Calculated properties

Y4OsBr4 in C2/c was studied in r²SCAN+rVV10 shifted to the HSE06 gap, where its nb(589 nm) equals 3.17, its refractive index at 589 nm for light polarized almost perpendicular to the bc plane equals 3.37 and its principal index of refraction at λ = 589 nm with vibration direction 5° from c equals 4.26.
Within r²SCAN+rVV10 shifted to the HSE06 gap, barium silver phosphide (BaAgP) in Cmcm is found to have a refractive index na at 589 nm of 3.47, a nb(589 nm) of 3.87 and a n (E ∥ c, λ = 589 nm) of 3.80.
CsF6HIr in P1 was studied in r²SCAN shifted to the HSE06 gap, where its n (λ = 589 nm, E at 49° to b) equals 1.53, its principal index of refraction at λ = 589 nm with vibration direction 31° from c equals 1.59 and its refractive index at 589 nm in a direction 20° from the a axis equals 1.67.
Within r²SCAN shifted to the HSE06 gap+SOC, PbGe4O9 in C2 is found to have a principal index of refraction at λ = 589 nm with vibration direction 13° from c of 1.88, a nb(589 nm) of 1.94 and a refractive index at 589 nm in a direction 38° from the a axis of 1.95. In experiments on PbGe4O9 (otjisumeite), the refractive index is 1.92 (single crystal, at 589 nm, least principal value).
NaAuO2 in Cmcm was studied in r²SCAN shifted to the HSE06 gap, where its refractive index na at 589 nm equals 1.75, its nb(589 nm) equals 2.19 and its n (E ∥ c, λ = 589 nm) equals 2.33.
scheelite O4SmV was studied in r²SCAN shifted to the HSE06 gap, where its ordinary refractive index at 589 nm equals 2.24 and its n (E ∥ c, λ = 589 nm) equals 2.13.
Within r²SCAN shifted to the HSE06 gap+SOC, potassium mercury telluride (K2Hg3Te2) in C2/m is found to have a refractive index at 589 nm in a direction 35° from the a axis of 2.97, a nb(589 nm) of 3.77 and a principal index of refraction at λ = 589 nm with vibration direction 43° from c of 4.58.
Within r²SCAN+U shifted to the HSE06 gap, iron aluminum oxide (Fe2AlO4) in I-4m2 is found to have an ordinary refractive index at 589 nm of 1.51 and a n (E ∥ c, λ = 589 nm) of 2.11.
Within r²SCAN+rVV10 shifted to the HSE06 gap, P2Pt3S8 in P-3m1 is found to have an ordinary refractive index at 589 nm of 2.62 and a n (E ∥ c, λ = 589 nm) of 2.77.
lanthanum yttrium oxide (LaYO3) in P21/m was studied in r²SCAN shifted to the HSE06 gap, where its refractive index at 589 nm in a direction 24° from the a axis equals 1.86, its principal index of refraction at λ = 589 nm with vibration direction 35° from c equals 1.89 and its nb(589 nm) equals 1.90.
Within r²SCAN shifted to the HSE06 gap+SOC, LiO4PPb in Pna21 is found to have a refractive index na at 589 nm of 1.89, a nb(589 nm) of 1.90 and a n (E ∥ c, λ = 589 nm) of 1.89.
Within r²SCAN+rVV10 shifted to the HSE06 gap, K4Pu3S8Sb in R-3m is found to have an ordinary refractive index at 589 nm of 2.56 and a n (E ∥ c, λ = 589 nm) of 2.20.
Within r²SCAN+rVV10 shifted to the HSE06 gap, C13H9BF2N2S in Cc is found to have a principal index of refraction at λ = 589 nm with vibration direction 28° from c of 1.67, a refractive index at 589 nm in a direction 48° from the a axis of 2.77 and a nb(589 nm) of 2.84.
Within r²SCAN+U shifted to the HSE06 gap, bismuth nickel rhodium oxide (BiNiRhO6) in P42nm is found to have an ordinary refractive index at 589 nm of 2.78 and a n (E ∥ c, λ = 589 nm) of 3.99.
Within r²SCAN+U shifted to the HSE06 gap, calcium iron niobium oxide (Ca2FeNbO6) in P21/c is found to have a n (E ∥ c, λ = 589 nm) of 2.24, an index of refraction for 589 nm light polarized perpendicular to the bc-plane of 2.25 and a nb(589 nm) of 2.25.
Within r²SCAN+U shifted to the HSE06 gap, rubidium cobalt fluoride (Rb3Co2F9) in C2 is found to have a n (E ∥ c, λ = 589 nm) of 1.56, a nb(589 nm) of 1.57 and a refractive index na at 589 nm of 1.57.
Within r²SCAN+rVV10 shifted to the HSE06 gap, C12H22N4 in P-1 is found to have a principal index of refraction at λ = 589 nm with vibration direction 30° from c of 1.61, a n (λ = 589 nm, E at 6° to b) of 1.68 and a refractive index at 589 nm in a direction 44° from the a axis of 1.91.
Within r²SCAN shifted to the HSE06 gap+SOC, strontium lead selenide (Sr4PbSe5) in I4/m is found to have an ordinary refractive index at 589 nm of 2.65 and a n (E ∥ c, λ = 589 nm) of 3.86.
Within r²SCAN+rVV10 shifted to the HSE06 gap, ordered KTe0.5S1.5 in P21/c is found to have a nb(589 nm) of 2.10, a refractive index at 589 nm in a direction 5° from the a axis of 2.15 and an index of refraction at 589 nm almost perpendicular to the ab-plane of 2.28.
KH2PO3S in Cm was studied in r²SCAN shifted to the HSE06 gap, where its refractive index at 589 nm in a direction 34° from the a axis equals 1.63, its nb(589 nm) equals 1.65 and its principal index of refraction at λ = 589 nm with vibration direction 14° from c equals 1.78.
Within r²SCAN shifted to the HSE06 gap, I3O9Yb in P21/c is found to have a nb(589 nm) of 1.84, a principal index of refraction at λ = 589 nm with vibration direction 11° from c of 1.86 and a refractive index at 589 nm in a direction 36° from the a axis of 1.92.
C6H12O2 in P-1 was studied in r²SCAN+rVV10 shifted to the HSE06 gap, where its n (λ = 589 nm, E at 43° to b) equals 1.50, its n (λ = 589 nm, E at 47° to b) equals 1.56 and its principal index of refraction at λ = 589 nm with vibration direction 34° from c equals 1.58.
Within r²SCAN+U+rVV10 shifted to the HSE06 gap, KCuCoBr5 in C2/c is found to have a principal index of refraction at λ = 589 nm with vibration direction 6° from c of 1.48, a nb(589 nm) of 1.92 and a refractive index at 589 nm for light polarized almost perpendicular to the bc plane of 2.00.
KCoNpCl6 in P312 was studied in r²SCAN+U+rVV10 shifted to the HSE06 gap, where its ordinary refractive index at 589 nm equals 1.77 and its n (E ∥ c, λ = 589 nm) equals 1.69.